DFT results

Within GGA-PBEsol, YNi4B (P6/mmm) (at 10 GPa) is found to have an electronic density of states near the Fermi level (within about 0.4 eV) of 0.540 states/eV per atom.

Within rev-vdW-DF2, Mo2Pt2Se7Te (P3m1) is found to have an electronic density of states near the Fermi level (within about 0.4 eV) of 0.550 states/eV per atom.

Within GGA-PBEsol, W16AgAu (C2/m) is found to have an electronic density of states near the Fermi level (within about 0.4 eV) of 0.711 states/eV per atom, a modulus of rigidity (Hill average) of 97.55 GPa, an isotropic Young's modulus in the Voigt–Reuss–Hill (VRH) scheme of 263.3 GPa, a Poisson's ratio (Voigt–Reuss–Hill average) of 0.349, a longitudinal wave velocity of the polycrystalline aggregate of 4.727 km s⁻¹ and a S-wave velocity of the polycrystalline material of 2.274 km s⁻¹.

W5CoRu5Pt (Imm2) (on the lattice of Nb5CoRu5Pt) was studied in GGA-PBEsol, where its electronic density of states near the Fermi level (within about 0.4 eV) equals 0.996 states/eV per atom, its spin polarisation near the Fermi level equals -4.05 % and its maximum atom-resolved spin moment equals 0.947 μB.